Relaxed structures from a DFT study of randomly placed La atoms on Si sites in LaSi2 (I41/amd); 6.2 per 100 lattice sites, or 9% of the Si sites

They can include metastable forms, forms that only their symmetry keeps from distorting, and reference structures, such as a clean host or a free molecule. Many lattices were held, and may come from another functional. Learned potentials proposed many of the starting structures, and made any amorphous part.

A periodic cell (76 La and 116 Si atoms), relaxed in PBEsol with the lattice free:
192
Lattice="10.6649 -6.5102 7.513 -8.3158 0.0934 14.766 -6.2306 -14.8796 -7.4826" pbc="T T T"
Si -6.176 -14.688 -6.015
Si -5.966 -12.525 -4.91
La -8.268 -14.768 -3.681
La -4.096 -14.832 -3.508
La -3.969 -10.776 -3.201
Si -6.155 -12.772 -2.41
Si -1.989 -8.499 -2.396
Si -1.816 -17.335 -2.286
Si -1.861 -12.895 -2.213
Si -4.165 -8.511 -1.274
Si -3.954 -17.107 -1.184
Si -4.027 -12.916 -1.123
Si 0.051 -8.501 -1.128
Si 0.242 -12.76 -0.962
Si 0.214 -17.164 -0.864
La -1.968 -10.677 -0.164
La -2.053 -6.314 -0.232
La -6.19 -10.676 -0.058
La -6.145 -14.863 -0.021
La 2.302 -14.977 0.07
La 2.122 -10.581 0.125
La -1.862 -14.927 0.195
La 2.435 -19.155 0.371
Si 4.521 -17.162 0.939
Si -4.427 -8.521 1.03
Si -8.275 -12.698 1.128
Si -4.077 -12.784 1.246
Si -0.167 -4.117 1.243
Si -4.001 -16.879 1.293
Si 3.899 -12.734 1.378
Si -0.149 -8.49 1.415
Si 0.124 -12.764 1.458
Si 0.316 -17.013 1.569
La 5.536 -14.878 2.341
Si -8.302 -14.777 2.289
Si -8.218 -10.603 2.392
Si -3.986 -14.82 2.512
La -3.146 -6.554 2.54
Si -0.035 -6.289 2.499
Si -0.012 -1.946 2.525
La -3.092 -10.45 2.582
Si 0.312 -19.218 2.723
Si 0.304 -14.896 2.658
Si 4.162 -10.685 2.655
Si 0.051 -10.64 2.652
La -10.459 -12.725 3.389
La 2.021 -4.058 3.404
La -6.229 -16.741 3.592
La -6.105 -12.684 3.674
La 2.107 -8.517 3.713
La -6.163 -8.548 3.768
La 2.439 -17.109 3.873
La -1.885 -17.003 3.858
La 2.236 -12.801 3.927
La 6.558 -8.887 3.925
La -1.981 -4.024 3.862
La -1.815 -12.921 4.005
La 6.53 -12.77 4.148
Si 4.455 -6.681 4.251
La -1.79 -8.517 4.391
Si -12.662 -14.846 4.466
Si -8.124 -14.671 4.711
Si -8.283 -10.647 4.833
Si -4.012 -14.87 4.947
Si -4.158 -2.098 4.912
Si 0.058 -1.972 4.95
Si 4.437 -15.007 5.035
Si 0.173 -6.265 4.96
Si 0.286 -19.174 5.086
Si 0.255 -14.998 5.085
Si 0.254 -10.711 5.13
Si 4.409 -10.729 5.079
Si -4.099 -10.657 5.236
Si -4.098 -6.425 5.2
Si -10.469 -10.697 5.824
Si -6.098 -14.791 6.127
La 6.36 -5.392 6.097
Si -2.105 -1.944 6.136
Si -1.842 -19.218 6.219
La -10.392 -15.572 6.157
Si -1.898 -14.973 6.24
Si -6.252 -10.64 6.248
Si -6.249 -6.469 6.197
La 2.654 -5.442 6.213
Si 2.396 -19.227 6.256
Si 2.397 -14.989 6.275
Si -1.903 -10.76 6.336
Si 2.358 -10.57 6.252
Si -1.947 -6.275 6.349
Si 6.552 -10.644 6.367
La -7.83 -17.168 6.84
La -0.15 -3.957 7.155
La -4.021 -17.057 7.294
La -8.406 -8.543 7.327
La 0.275 -17.088 7.449
La -8.267 -12.808 7.352
La 4.483 -12.844 7.423
La -4.138 -4.202 7.391
La 0.292 -12.863 7.455
La -4.063 -12.803 7.487
La 4.532 -8.605 7.509
La -4.052 -8.533 7.55
La 0.284 -8.497 7.482
La 8.59 -8.496 7.488
La 4.413 -4.062 8.15
Si -11.143 -14.179 8.514
Si -2.068 -1.978 8.538
Si -1.921 -19.223 8.559
Si -6.308 -14.877 8.633
Si -1.909 -14.903 8.61
La -11.374 -11.13 8.624
Si 2.509 -10.787 8.614
Si -6.286 -6.424 8.578
Si 2.399 -15.017 8.675
Si -6.29 -10.7 8.668
Si -1.892 -10.693 8.676
Si 6.506 -10.667 8.76
Si 2.576 -6.7 8.833
Si -1.798 -6.375 8.757
Si 6.514 -6.433 8.875
La -9.399 -16.233 9.586
Si -1.937 -17.057 9.66
Si -6.233 -17.015 9.723
Si -6.3 -4.249 9.725
Si -1.992 -4.12 9.689
Si -1.888 -12.818 9.815
Si -1.815 -8.605 9.817
Si -6.23 -8.526 9.787
Si 2.552 -12.933 9.885
Si -6.133 -12.771 9.932
La 1.173 -4.448 9.869
Si 2.592 -8.797 9.951
Si -10.375 -8.675 9.977
Si 6.577 -8.563 9.988
Si -9.852 -13.102 10.178
La 0.435 -10.901 10.719
La -4.228 -2.068 10.736
La -4.123 -19.193 10.794
La -4.317 -6.2 10.935
La 0.268 -14.968 10.991
La -4.047 -14.854 10.971
La -8.34 -6.379 11.028
La -4.042 -10.552 11.095
La 0.593 -6.947 11.113
La 4.559 -10.844 11.242
La -8.24 -10.636 11.195
La 4.471 -6.558 11.338
La -7.944 -14.795 11.693
Si -1.952 -17.113 12.012
Si -1.987 -4.275 12.052
Si -6.383 -4.102 12.127
Si -6.29 -17.36 12.237
Si -1.899 -12.592 12.237
Si -6.325 -8.425 12.198
Si 2.402 -12.964 12.333
Si -6.059 -12.607 12.399
Si 2.349 -8.894 12.406
Si 2.428 -4.409 12.418
La -1.82 -7.484 12.464
Si -4.143 -17.013 13.247
La -0.424 -9.755 13.302
Si 0.236 -4.417 13.292
Si -4.276 -3.86 13.271
Si -4.369 -8.366 13.429
Si 0.255 -12.825 13.466
Si -8.367 -4.108 13.508
Si -4.021 -12.724 13.582
Si 4.417 -8.703 13.633
La -2.265 -19.286 14.137
La -1.925 -14.973 14.108
La -6.379 -6.14 14.625
La 2.194 -6.615 14.717
La -2.242 -5.665 14.656
La -6.665 -1.893 14.679
La 2.342 -10.929 14.931
La 6.465 -6.455 14.872
La -2.007 -11.284 15.298
Si -4.327 -3.708 15.71
Si 0.213 -4.322 15.821
Si 0.049 -8.923 16.049
Si 4.311 -8.67 16
La -3.056 -8.225 15.999
Si 0.068 -13.173 16.246
Si -4.471 -5.899 16.826
Si -0.072 -6.646 16.876
Si 4.246 -6.509 17.088
Si 0.253 -10.923 17.393
La -1.994 -4.406 17.958
La 2.208 -8.628 18.356
Si 0.094 -6.524 19.26
Si 0.286 -10.641 19.817
Si 2.037 -6.409 20.57

A periodic cell (76 La and 116 Si atoms), relaxed in PBEsol with the lattice free:
192
Lattice="4.2099 4.4474 -14.8934 -2.1432 -14.9786 -7.2725 -14.7174 2.1808 -7.4548" pbc="T T T"
Si -12.552 -8.297 -28.445
Si -12.617 -6.259 -27.177
La -10.543 -4.212 -26.054
La -6.259 -8.353 -25.962
La -10.459 -8.332 -25.896
Si -12.595 -6.312 -24.753
Si -8.403 -6.213 -24.794
Si -6.341 -6.316 -23.571
Si -10.716 -2.405 -23.617
Si -10.489 -6.325 -23.497
Si -10.249 2.114 -23.528
La -4.338 -4.333 -22.577
La -4.223 -8.365 -22.258
La -0.004 -8.381 -22.257
La -12.638 -4.398 -22.338
La -12.611 -8.378 -22.183
La -8.441 -8.379 -22.192
La -8.479 -4.418 -22.242
La -8.344 0.715 -21.471
La -4.188 -0.459 -21.377
Si -2.072 -6.444 -21.099
Si -10.431 2.769 -21.114
Si -14.779 -10.495 -21.016
Si -6.356 -10.469 -20.971
Si -2.102 -10.484 -21.021
Si -6.309 -6.333 -20.997
La -7.095 -1.906 -21.013
Si -10.596 -10.504 -20.925
Si -10.519 -6.367 -20.938
La -10.936 -1.856 -20.825
Si -5.962 2.462 -20.644
Si -1.7 -1.772 -20.361
La -3.113 -4.081 -19.873
Si -10.781 0.808 -19.857
Si -2.15 -8.446 -19.761
Si -10.394 4.724 -19.776
Si -10.534 -8.429 -19.66
Si -6.347 -8.397 -19.748
Si 1.941 -4.365 -19.669
Si -6.224 4.61 -19.693
Si -10.495 -4.38 -19.57
Si -6.22 -4.311 -19.649
Si -6.274 0.294 -19.323
Si -2.005 0.335 -19.347
La -4.259 -10.523 -18.579
La -12.597 -6.465 -18.567
La -8.486 -10.554 -18.536
La -12.708 -10.528 -18.489
La 0.007 -10.491 -18.525
La -8.413 -6.381 -18.463
La -0.066 -6.436 -18.527
La -4.284 -6.51 -18.412
La -8.401 2.487 -18.422
La -12.74 -2.487 -18.156
La -8.391 -2.121 -18.215
La -4.156 2.338 -18.158
La 0.043 -2.034 -18.109
La -4.214 -1.813 -18.099
Si -10.67 0.007 -17.618
Si -2.023 4.507 -17.408
Si -6.359 -8.497 -17.309
Si -2.105 -8.494 -17.304
Si -14.845 -8.353 -17.315
Si 2.012 -4.335 -17.319
Si -6.251 4.536 -17.265
Si -10.431 4.616 -17.313
Si -10.595 -8.488 -17.23
Si -10.596 -4.367 -17.156
Si -6.292 -4.215 -17.231
Si -2 -4.235 -17.225
Si 2.267 0.174 -17.09
Si -6.403 0.244 -17.008
Si -2.013 0.159 -16.991
Si -12.674 0.392 -16.471
Si 0.054 4.551 -16.163
Si -8.467 -8.481 -16.092
Si -4.24 -8.534 -16.131
Si 0.018 -8.52 -16.091
Si -8.445 -4.264 -16.085
Si -4.112 -4.218 -16.141
Si -8.628 0.211 -16.111
Si -8.37 4.513 -16.061
Si -4.124 4.566 -16.09
Si -12.716 -8.485 -16.019
Si 0.033 -4.351 -15.998
Si -12.665 -4.381 -15.857
Si -4.208 0.239 -15.933
Si 0.137 0.2 -15.914
La 2.219 -2.002 -15.074
La -6.391 -10.601 -14.963
La -6.314 -6.365 -14.962
La -2.161 -10.569 -14.879
La -2.076 -6.425 -14.926
La -10.592 -2.09 -14.918
La -6.311 -2.003 -14.92
La -10.565 2.411 -14.94
La -2.065 2.405 -14.85
La 2.176 2.437 -14.864
La -14.729 -10.597 -14.801
La -10.565 -10.61 -14.846
La -10.548 -6.436 -14.805
La -1.937 -2.042 -14.832
La -6.333 2.39 -14.805
La -14.81 -6.522 -14.49
Si -4.243 -12.656 -13.773
Si -8.452 -4.283 -13.766
Si -4.056 -4.249 -13.816
La -13.643 0.141 -13.819
Si -0.036 -8.559 -13.657
Si -8.416 -8.513 -13.67
Si -4.318 -8.49 -13.746
Si -8.526 0.207 -13.706
Si -8.421 -12.718 -13.648
Si -12.611 -8.537 -13.565
Si 0.291 -4.271 -13.619
Si -4.179 0.2 -13.605
Si 0.047 0.235 -13.561
Si -12.618 -12.758 -13.516
Si -12.674 -4.395 -13.479
Si -8.45 -1.984 -12.668
Si -4.048 -1.994 -12.649
Si -4.353 -10.621 -12.499
Si -0.01 -6.457 -12.507
Si -8.356 -6.406 -12.485
Si -4.191 -6.377 -12.541
Si -8.484 2.325 -12.497
Si -4.191 2.381 -12.526
Si 0.012 2.433 -12.496
Si -8.413 -10.614 -12.438
Si -12.605 -2.172 -12.434
Si -12.595 2.424 -12.443
Si -12.59 -10.654 -12.334
Si -0.07 -10.62 -12.329
Si -12.598 -6.458 -12.236
La -6.19 -3.985 -11.878
La 0.868 -1.996 -11.883
La -10.391 -4.182 -11.554
La -1.997 -4.243 -11.557
La -2.336 -8.68 -11.47
La -6.324 -8.553 -11.277
La -6.312 0.155 -11.323
La -2.105 0.25 -11.275
La -10.468 -8.53 -11.177
La -10.534 0.098 -11.222
La 2.22 0.674 -11.18
La -6.354 -12.656 -11.05
La -2.179 -12.731 -11.09
La -14.883 -4.415 -11.137
Si -8.262 -2.068 -10.238
Si -3.933 -2.11 -10.231
Si -4.26 2.326 -10.152
Si -8.481 2.289 -10.09
Si -0.008 2.47 -10.073
Si -8.405 -10.689 -9.987
Si -12.476 -2.19 -10.018
Si -12.597 2.257 -9.988
Si -4.227 -10.631 -9.908
La -0.406 -7.253 -9.764
La -4.308 -5.331 -9.758
La -7.808 -5.195 -9.686
La -12.682 -5.355 -9.418
Si -0.323 -2.549 -9.301
Si -6.051 -2.446 -9.194
Si -6.386 2.322 -8.892
Si -2.143 2.339 -8.938
Si -10.162 -6.512 -8.784
Si -6.325 -10.697 -8.689
Si -10.519 2.271 -8.745
Si 2.147 2.467 -8.733
Si -2.179 -10.652 -8.605
La -10.281 -3.176 -8.368
Si -2.468 -6.498 -7.982
La -4.351 0.239 -8.004
Si -2.154 -1.997 -7.868
La 0.02 0.446 -7.84
Si -6.255 -6.658 -7.744
La -8.427 0.386 -7.579
La -12.52 0.152 -7.399
La -4.236 -8.785 -7.235
La -0.228 -4.772 -7.123
La -4.202 -4.198 -6.784
La -7.033 -2.139 -6.434
Si -2.164 -10.852 -6.099
Si -2.356 -6.632 -5.7
Si -1.725 -2.651 -5.632
La -2.915 -0.174 -5.3
Si -6.068 0.209 -5.055
Si -2.198 -4.58 -4.503
La -4.11 -2.27 -3.309
La 0.083 -2.253 -3.281
Si -2.04 0.06 -2.475
Si 0.068 0.114 -1.251

A periodic cell (76 La and 116 Si atoms), relaxed in PBEsol with the lattice free:
192
Lattice="4.3444 -4.1134 14.6978 2.0799 14.9447 7.5629 -14.8871 -1.9648 7.2774" pbc="T T T"
Si 0.022 -0.001 1.089
Si 0.043 2.107 2.309
La -2.063 -0.066 3.384
Si -4.111 1.97 4.527
Si 0.023 2.121 4.722
Si -0.011 6.474 4.99
La -2.252 5.376 6.331
La -5.833 2.979 6.583
La -2.189 2.017 6.673
La -4.19 -0.389 6.843
La 0.257 -0.168 7.029
La -8.697 0.003 7.075
La -0.032 8.521 7.602
La -4.388 8.592 7.573
La 0.152 4.33 7.841
Si -6.481 -1.996 8.16
La -4.19 4.776 8.335
Si 2.306 -2.084 8.353
Si -10.698 -1.956 8.364
Si 2.068 2.074 8.487
Si -10.791 2.267 8.521
Si -2.215 10.658 8.677
Si 2.129 6.444 8.81
Si 2.103 10.613 8.754
Si -4.277 1.824 8.894
Si -6.618 6.502 8.898
Si -2.026 -0.149 9.002
Si -2.003 6.562 8.981
Si -2.106 2.482 9.524
Si -10.622 0.13 9.638
La -6.776 0.622 9.555
Si 2.13 -0.002 9.689
Si -2.166 12.783 9.79
Si 2.106 12.788 9.811
La -6.675 3.519 9.899
Si -6.487 8.669 9.949
Si -10.824 4.64 9.974
Si 2.154 8.538 10.011
La -4.181 -2.324 10.092
Si 2.17 4.392 10.085
Si -2.184 8.646 10.064
Si -2.033 4.621 10.456
La -8.525 -1.989 10.688
La 0.192 -2.138 10.752
La -12.741 -1.925 10.767
La -12.846 2.352 11.012
La -9.236 2.508 11.028
La -4.321 10.705 11.048
La 0.014 10.65 11.051
La -12.908 6.617 11.215
La 0.207 2.374 11.318
La -8.679 6.592 11.275
La 0.119 6.543 11.359
La -4.343 6.569 11.356
La -8.567 10.627 11.398
La -2.547 0.062 11.828
La -4.186 2.537 11.834
Si -5.673 -0.539 11.974
Si -10.622 0.148 12.129
Si -2.147 12.693 12.136
Si 2.14 0.061 12.226
Si 2.209 12.782 12.181
Si -6.478 8.658 12.339
Si -6.542 12.907 12.316
Si -10.834 4.565 12.439
Si -10.79 8.625 12.447
Si -2.077 8.595 12.435
Si 2.241 8.61 12.422
Si 2.219 4.424 12.529
Si -6.442 4.284 12.712
Si -2.075 4.511 12.79
La -4.338 -2.906 13.23
La -7.771 1.076 13.176
Si -12.767 0.192 13.277
Si -4.363 12.809 13.346
Si 0.07 12.772 13.262
Si -4.298 8.731 13.44
Si 0.022 0.066 13.455
Si -8.714 12.947 13.515
Si -8.662 4.307 13.63
Si -12.894 4.453 13.617
Si -8.661 8.659 13.59
Si 0.097 8.685 13.589
Si -12.891 8.6 13.672
Si 0.12 4.455 13.776
Si -4.597 0.342 13.935
Si -4.257 4.676 13.957
La -10.575 -1.86 14.549
La 2.237 -2.032 14.586
La -6.61 6.691 14.574
La -2.093 10.715 14.598
La -6.536 10.81 14.63
La 2.328 10.714 14.714
La -10.736 10.828 14.743
La -10.827 2.347 14.786
La 2.228 2.274 14.821
La -1.983 -1.951 14.917
La -1.985 2.248 14.936
La -10.697 6.553 14.866
La -2.028 6.647 14.931
La 2.206 6.594 14.943
La -6.453 -1.871 15.179
La -6.137 2.557 15.402
Si -8.62 -4.066 15.582
Si 0.179 12.658 15.637
Si 0.09 -4.155 15.757
Si -4.264 8.72 15.801
Si 4.344 0.144 15.913
Si 0.164 0.163 15.878
Si -4.372 -4.081 15.996
Si -8.486 0.285 16.028
Si -8.508 4.519 16.03
Si -8.613 8.747 15.969
Si 0.11 8.651 15.986
Si 4.525 8.689 16.075
Si -4.061 0.186 16.222
Si 0.075 4.448 16.15
Si 4.253 4.488 16.237
Si -3.81 4.254 16.266
Si 0.186 -2.013 16.911
Si -4.386 10.829 16.85
Si -8.671 2.435 17.133
Si 0.187 10.728 17.116
Si -8.619 10.902 17.074
Si -8.551 -1.844 17.243
Si 0.115 2.292 17.237
La -5.213 6.451 17.237
Si -8.441 6.616 17.197
Si 4.503 10.807 17.242
Si -4.125 -1.944 17.319
Si 4.248 2.32 17.286
Si 0.045 6.589 17.325
Si 4.236 6.59 17.41
Si -4.017 2.235 17.535
La 2.26 0.07 18.089
La -1.993 -4.072 18.215
La -10.55 -3.965 18.246
La -10.882 0.146 18.18
La -1.884 0.14 18.29
La -10.618 8.731 18.346
La -2.075 8.729 18.339
La -6.574 8.972 18.346
La -6.072 0.164 18.485
La -10.626 4.508 18.507
La 2.204 8.68 18.502
La 2.123 4.398 18.577
La -6.288 -3.669 18.673
La -6.383 4.192 18.73
La -2.024 4.43 18.658
Si -4.333 10.853 19.193
Si -8.484 11.059 19.464
Si -8.441 6.541 19.6
Si 0.072 10.828 19.576
Si -3.948 -1.844 19.72
Si -8.493 -1.717 19.663
La -8.552 1.395 19.73
Si -0.135 2.372 19.704
Si 4.277 10.787 19.73
Si -4.139 6.467 19.828
Si 0.012 6.589 19.759
Si -4.194 2.389 19.913
Si 4.201 6.459 19.853
Si -10.577 10.936 20.682
Si -6.315 11.187 20.72
Si -10.634 -1.782 20.774
Si -6.311 -1.719 20.877
Si -10.532 6.661 20.86
Si -6.361 6.687 20.869
Si 2.14 10.857 20.906
Si 2.095 6.506 20.988
Si -2.072 6.697 21.008
Si -2.104 2.21 21.137
Si -10.659 2.602 21.136
Si -6.347 2.502 21.168
La -4.305 8.958 21.464
La -8.557 8.989 21.602
La -8.46 -3.946 21.918
La 0.036 8.759 22.122
La -4.521 0.418 22.2
La -8.501 4.535 22.215
La 4.27 8.653 22.168
La -4.29 4.59 22.304
La -8.495 0.342 22.471
Si -2.317 6.74 23.447
Si -6.415 2.612 23.579
La -7.119 7.5 23.75
La -4.734 8.955 24.311
Si -6.426 4.74 24.73
Si -1.831 8.761 24.664
La -8.654 6.528 26.193
Si -6.394 8.821 26.874
Si -8.458 8.871 28.232

A periodic cell (64 La and 128 Si atoms), relaxed in PBEsol with the lattice free:
192
Lattice="10.6535 -6.4065 6.9071 -8.5458 0.0002 13.8498 -6.3886 -14.948 -6.9126" pbc="T T T"
Si -6.39 -14.95 -5.74
La -4.26 -14.948 -3.456
La -4.261 -10.676 -3.456
Si -2.132 -17.083 -2.286
Si -6.397 -12.812 -2.282
Si -2.132 -12.812 -2.287
Si -2.132 -8.541 -2.287
Si -4.264 -17.082 -1.167
Si 0.001 -17.083 -1.172
Si -4.264 -12.811 -1.167
Si 0 -12.811 -1.172
Si -4.264 -8.54 -1.167
Si 0 -8.541 -1.172
La 2.133 -19.218 -0.002
La -6.396 -14.947 0.008
La -2.131 -14.947 0.003
La 2.133 -14.947 -0.002
La -6.396 -10.676 0.008
La -2.132 -10.676 0.003
La 2.133 -10.676 -0.002
La -2.132 -6.406 0.003
Si -4.266 -17.085 1.178
Si -0.001 -17.085 1.173
Si 4.263 -17.085 1.167
Si -8.531 -12.814 1.183
Si -4.266 -12.814 1.178
Si -0.001 -12.814 1.173
Si -4.266 -8.544 1.178
Si -0.002 -8.544 1.173
Si -0.002 -4.273 1.173
Si 0.001 -19.22 2.287
Si 4.266 -19.221 2.281
Si -8.528 -14.95 2.297
Si -4.264 -14.95 2.292
Si 0.001 -14.949 2.287
Si 4.265 -14.949 2.281
Si -8.529 -10.679 2.297
Si -4.264 -10.679 2.292
Si 0 -10.679 2.287
Si 4.265 -10.679 2.282
Si -4.264 -6.408 2.291
Si 0 -6.408 2.287
Si 4.265 -6.408 2.282
Si 0.001 -2.137 2.287
La -6.401 -17.083 3.467
La -2.136 -17.083 3.462
La 2.129 -17.083 3.457
La -10.665 -12.812 3.472
La -6.401 -12.812 3.467
La -2.136 -12.812 3.462
La 2.128 -12.812 3.457
La 6.393 -12.812 3.452
La -6.401 -8.541 3.467
La -2.137 -8.541 3.462
La 2.128 -8.541 3.457
La 6.393 -8.541 3.452
La -2.137 -4.27 3.462
La 2.128 -4.27 3.457
La -2.136 0.001 3.462
Si -0.007 -19.218 4.631
Si -12.801 -14.947 4.646
Si -8.537 -14.947 4.641
Si -4.272 -14.947 4.636
Si -0.008 -14.947 4.631
Si 4.257 -14.947 4.625
Si -8.537 -10.676 4.641
Si -4.273 -10.676 4.636
Si -0.008 -10.676 4.631
Si 4.257 -10.676 4.626
Si -4.273 -6.405 4.636
Si -0.008 -6.405 4.631
Si 4.257 -6.405 4.626
Si -4.273 -2.134 4.636
Si -0.008 -2.134 4.631
Si 2.125 -19.218 5.745
Si 2.125 -14.947 5.745
Si 2.124 -10.676 5.745
Si 6.389 -10.676 5.74
Si 2.124 -6.405 5.746
Si 6.389 -6.405 5.74
Si -2.14 -19.218 5.751
Si -10.669 -14.947 5.761
Si -6.404 -14.947 5.756
Si -2.14 -14.947 5.751
Si -10.669 -10.676 5.761
Si -6.405 -10.676 5.756
Si -2.14 -10.676 5.751
Si -6.405 -6.405 5.755
Si -2.14 -6.405 5.751
Si -2.14 -2.134 5.751
La -8.536 -17.083 6.931
La -4.272 -17.083 6.926
La -0.007 -17.083 6.921
La -12.801 -12.812 6.936
La -8.537 -12.812 6.931
La -4.272 -12.812 6.926
La -0.008 -12.812 6.921
La 4.257 -12.812 6.915
La -8.537 -8.541 6.931
La -4.272 -8.541 6.926
La -0.008 -8.541 6.921
La 4.257 -8.541 6.915
La 8.522 -8.541 6.91
La -4.272 -4.27 6.926
La -0.008 -4.27 6.921
La 4.257 -4.27 6.916
La -4.272 0.001 6.926
Si -2.142 -19.221 8.095
Si -10.671 -14.95 8.105
Si -6.406 -14.95 8.1
Si -2.142 -14.95 8.095
Si 2.123 -14.95 8.09
Si -10.671 -10.679 8.105
Si -6.407 -10.679 8.1
Si -2.142 -10.679 8.095
Si 2.122 -10.679 8.09
Si 6.387 -10.679 8.085
Si -6.407 -6.408 8.1
Si -2.142 -6.408 8.095
Si 2.123 -6.408 8.09
Si 6.387 -6.408 8.085
Si -6.407 -2.137 8.1
Si -2.142 -2.137 8.095
Si -10.669 -17.085 9.219
Si -6.404 -17.085 9.214
Si -2.14 -17.085 9.209
Si -10.669 -12.814 9.219
Si -6.405 -12.814 9.214
Si -2.14 -12.814 9.209
Si 2.125 -12.814 9.204
Si -10.669 -8.543 9.219
Si -6.405 -8.543 9.214
Si -2.14 -8.543 9.209
Si 2.125 -8.543 9.204
Si 6.39 -8.543 9.198
Si -6.404 -4.272 9.214
Si -2.14 -4.272 9.209
Si 2.125 -4.272 9.204
La -4.276 -19.218 10.384
La -8.541 -14.948 10.389
La -4.277 -14.947 10.384
La -0.012 -14.947 10.379
La -8.541 -10.676 10.389
La -4.277 -10.676 10.384
La -0.012 -10.676 10.379
La 4.253 -10.677 10.374
La -8.541 -6.406 10.389
La -4.277 -6.406 10.384
La -0.012 -6.406 10.379
La 4.253 -6.406 10.374
La -4.277 -2.135 10.385
Si 2.116 -12.812 11.548
Si 2.116 -8.541 11.548
Si 2.116 -4.27 11.548
Si -6.413 -17.083 11.558
Si -2.148 -17.082 11.553
Si -6.413 -12.811 11.558
Si -2.148 -12.811 11.553
Si -6.413 -8.541 11.558
Si -2.148 -8.541 11.553
Si -6.413 -4.27 11.559
Si -2.148 -4.27 11.554
Si -4.28 -17.082 12.673
Si -4.281 -12.811 12.673
Si -0.016 -12.811 12.668
Si -4.281 -8.541 12.673
Si -0.016 -8.541 12.668
Si 4.249 -8.541 12.663
Si -8.545 -4.27 12.678
Si -4.281 -4.27 12.673
Si -0.016 -4.27 12.668
La -2.148 -14.947 13.843
La -2.148 -10.676 13.843
La 2.117 -10.676 13.838
La -6.413 -6.406 13.848
La -2.148 -6.406 13.843
La 2.117 -6.406 13.838
La -6.413 -2.135 13.848
Si -4.282 -12.814 15.017
Si -0.017 -12.814 15.012
Si -4.283 -8.543 15.017
Si -0.017 -8.543 15.012
Si -4.283 -4.273 15.018
Si -0.018 -4.273 15.013
Si -0.016 -10.679 16.127
Si -0.015 -6.408 16.127
Si 4.249 -6.408 16.122
La 2.112 -8.541 17.297
La -2.153 -4.27 17.302
Si -0.024 -10.676 18.471
Si -0.024 -6.406 18.471
Si 2.108 -6.405 19.585
